Calculated properties

Calculations on Ho₅In₃ (P6₃/mcm, no. 193) with r2SCAN meta-GGA yield a holmium 5d occupation number per atom of 1.9, an occupied Ho 5d band centre relative to E_F of -1.24 eV, an indium 5s occupation number per atom of 1.2, an occupied In 5s band centre relative to E_F of -5.40 eV, an indium 5p occupation number per atom of 2.5 and an occupied In 5p band centre relative to E_F of -1.36 eV.
With r2SCAN meta-GGA, we obtain for Sc3FeAl3Sn2 (P-62m) a scandium 3d occupation number per atom of 1.9, an occupied Sc 3d band centre relative to E_F of -1.80 eV, an iron 3d occupation number per atom of 7.0, an occupied Fe 3d band centre relative to E_F of -1.55 eV, an aluminum 3p occupation number per atom of 2.3 and an occupied Al 3p band centre relative to E_F of -3.35 eV.
With r2SCAN meta-GGA, we obtain for TiCr₃Pd₁₂ (P4/mmm, no. 123) a titanium 3d occupation number per atom of 2.6, an occupied Ti 3d band centre relative to E_F of -2.66 eV, a chromium 3d occupation number per atom of 4.8, an occupied Cr 3d band centre relative to E_F of -1.80 eV, a palladium 4d occupation number per atom of 9.3 and an occupied Pd 4d band centre relative to E_F of -2.90 eV.
Calculations on KPtAtO₆ (P312, no. 149) with r2SCAN meta-GGA yield a potassium 3p occupation number per atom of 6.0, a K 3p-band center vs. VBM (occupied states) of -11.16 eV, a platinum 5d occupation number per atom of 7.4, a Pt 5d-band center vs. VBM (occupied states) of -3.94 eV, an astatine 6p occupation number per atom of 1.7 and an At 6p-band center vs. VBM (occupied states) of -5.87 eV.
Calculations on Hf₅Ge₂Sb₂ (Cmce, no. 64) with r2SCAN meta-GGA yield a hafnium 5d occupation number per atom of 3.2, an occupied Hf 5d band centre relative to E_F of -2.55 eV, a germanium 4s occupation number per atom of 1.2, an occupied Ge 4s band centre relative to E_F of -9.68 eV, a germanium 4p occupation number per atom of 3.0 and an occupied Ge 4p band centre relative to E_F of -3.70 eV.
With r2SCAN meta-GGA, we obtain for K2Mg(CO3)2 (R-3m) a potassium 3p occupation number per atom of 6.0, a K 3p-band center vs. VBM (occupied states) of -11.98 eV, a carbon 2p occupation number per atom of 1.4, a C 2p-band center vs. VBM (occupied states) of -6.27 eV, an oxygen 2p occupation number per atom of 4.9 and an O 2p-band center vs. VBM (occupied states) of -3.38 eV.
Calculations on Sr₃PbH₂ (Cmcm, no. 63) with r²SCAN+rVV10 yield a lead 6s occupation number per atom of 1.8, a Pb 6s-band center vs. VBM (occupied states) of -7.58 eV, a lead 6p occupation number per atom of 4.4, a Pb 6p-band center vs. VBM (occupied states) of -0.71 eV, a hydrogen 1s occupation number per atom of 1.6 and a H 1s-band center vs. VBM (occupied states) of -3.79 eV.
Calculations on SnVO4 (Cmmm) with r²SCAN+U yield an oxygen 2p occupation number per atom of 5.0 and an O 2p-band center vs. VBM (occupied states) of -3.46 eV.
Calculations on MnCoNiSi (F4̄3m, no. 216) with r2SCAN meta-GGA yield a manganese 3d occupation number per atom of 5.7, an occupied Mn 3d band centre relative to E_F of -3.20 eV, a cobalt 3d occupation number per atom of 7.9, an occupied Co 3d band centre relative to E_F of -2.97 eV, a nickel 3d occupation number per atom of 8.8 and an occupied Ni 3d band centre relative to E_F of -3.34 eV.
Calculations on Pb2GdSbO6 (C2/m) with r2SCAN meta-GGA yield a lead 6s occupation number per atom of 1.9, a Pb 6s-band center vs. VBM (occupied states) of -5.74 eV, a lead 6p occupation number per atom of 0.9, a Pb 6p-band center vs. VBM (occupied states) of -2.85 eV, a gadolinium 5d occupation number per atom of 1.3 and a Gd 5d-band center vs. VBM (occupied states) of -3.43 eV.
Calculations on Rb2HfAs2S6 (P-3) with r²SCAN+rVV10 yield a rubidium 4p occupation number per atom of 6.0, a Rb 4p-band center vs. VBM (occupied states) of -10.07 eV, a hafnium 5d occupation number per atom of 2.5, an arsenic 4s occupation number per atom of 1.8, an As 4s-band center vs. VBM (occupied states) of -10.00 eV and an arsenic 4p occupation number per atom of 2.8.
Calculations on RbPuTe₄ (P4/nbm, no. 125) with r²SCAN+rVV10 yield a rubidium 4p occupation number per atom of 6.0, a Rb 4p-band center vs. VBM (occupied states) of -11.23 eV, a plutonium 6d occupation number per atom of 2.3, a plutonium 5f occupation number per atom of 5.3, a Pu 5f-band center vs. VBM (occupied states) of -0.75 eV and a tellurium 5s occupation number per atom of 1.7.
Calculations on Gd2PdSi3 (P6/mmm) with r2SCAN meta-GGA yield a gadolinium 5d occupation number per atom of 2.2, an occupied Gd 5d band centre relative to E_F of -2.67 eV, a gadolinium 4f occupation number per atom of 7.0, an occupied Gd 4f band centre relative to E_F of -5.45 eV, a palladium 4d occupation number per atom of 9.2 and an occupied Pd 4d band centre relative to E_F of -4.05 eV.
With r2SCAN meta-GGA, we obtain for Y₃Ag₄In₂ (C2/m, no. 12) an indium 5p occupation number per atom of 2.7 and an occupied In 5p band centre relative to E_F of -2.07 eV.
With r²SCAN+rVV10, we obtain for RbLuSe2 (R-3m) a rubidium 4p occupation number per atom of 6.0, a Rb 4p-band center vs. VBM (occupied states) of -10.73 eV, a lutetium 5d occupation number per atom of 1.8, a lutetium 4f occupation number per atom of 14, a Lu 4f-band center vs. VBM (occupied states) of -4.17 eV and a selenium 4p occupation number per atom of 4.9.
With r²SCAN+U, we obtain for RbBiCu2F8 (I422) a copper 3d occupation number per atom of 9.1, a Cu 3d-band center vs. VBM (occupied states) of -2.74 eV, a fluorine 2p occupation number per atom of 5.7 and a F 2p-band center vs. VBM (occupied states) of -2.51 eV.
With r2SCAN meta-GGA, we obtain for Sr₃Ag₃Au₈ (Immm, no. 71) a silver 4d occupation number per atom of 9.9, an occupied Ag 4d band centre relative to E_F of -4.68 eV, a gold 5d occupation number per atom of 9.8 and an occupied Au 5d band centre relative to E_F of -4.27 eV.
With r²SCAN+U, we obtain for YBi₂FeO₆ (R3, no. 146) an iron 3d occupation number per atom of 5.6, a Fe 3d-band center vs. VBM (occupied states) of -5.65 eV, an oxygen 2p occupation number per atom of 5.0 and an O 2p-band center vs. VBM (occupied states) of -2.31 eV.
With r2SCAN meta-GGA, we obtain for LaAmO4 (R-3m) a lanthanum 5d occupation number per atom of 1.1, an occupied La 5d band centre relative to E_F of -3.28 eV, a lanthanum 4f occupation number per atom of 0.2, an occupied La 4f band centre relative to E_F of -2.19 eV, an americium 6d occupation number per atom of 1.3 and an occupied Am 6d band centre relative to E_F of -3.74 eV.
With r2SCAN meta-GGA, we obtain for Y₂Rh₅ZnGa₂ (P4/mbm, no. 127) an yttrium 4d occupation number per atom of 2.0, an occupied Y 4d band centre relative to E_F of -2.73 eV, a rhodium 4d occupation number per atom of 8.5, an occupied Rh 4d band centre relative to E_F of -2.27 eV, a zinc 3d occupation number per atom of 10 and an occupied Zn 3d band centre relative to E_F of -6.78 eV.
With r2SCAN meta-GGA, we obtain for La₆Au₅Zn (Immm, no. 71) a lanthanum 5d occupation number per atom of 2.3, an occupied La 5d band centre relative to E_F of -2.26 eV, a lanthanum 4f occupation number per atom of 0.2, an occupied La 4f band centre relative to E_F of -1.90 eV, a gold 5d occupation number per atom of 9.5 and an occupied Au 5d band centre relative to E_F of -4.88 eV.
Calculations on DyCr6Ge6 (Amm2) with r2SCAN meta-GGA yield a germanium 4p occupation number per atom of 2.9 and an occupied Ge 4p band centre relative to E_F of -3.51 eV.
Calculations on Zr2CoNi9 (P4/mmm) with r2SCAN meta-GGA yield a zirconium 4d occupation number per atom of 3.3, an occupied Zr 4d band centre relative to E_F of -3.27 eV, a cobalt 3d occupation number per atom of 7.6, an occupied Co 3d band centre relative to E_F of -3.20 eV, a nickel 3d occupation number per atom of 8.8 and an occupied Ni 3d band centre relative to E_F of -2.18 eV.
With r2SCAN meta-GGA, we obtain for KTlBaF6 (P-31c) a potassium 3p occupation number per atom of 6.0, a K 3p-band center vs. VBM (occupied states) of -9.32 eV, a thallium 6s occupation number per atom of 0.6, a Tl 6s-band center vs. VBM (occupied states) of -4.09 eV, a thallium 6p occupation number per atom of 0.5 and a Tl 6p-band center vs. VBM (occupied states) of -1.99 eV.